Calculated properties

Within DD-PBE0 on HSE06 geometries, a La monovacancy in A-type La2O3 (charge -2, spin 1/2, about Cs symmetry, nucleus: La with 7 O at 2.31 to 2.79 Å, 2.73 Å from the atom with the most spin, mean of 2 alike) (remark: this charge is never the stable one; the state is in doubt; the isotropic part lacks core polarization) is found to have an isotropic HFCC for lanthanum-139 of -7.02 MHz and an axial component T of the ¹³⁹La A-tensor (A∥ = a_iso + 2T) of 5.98 MHz.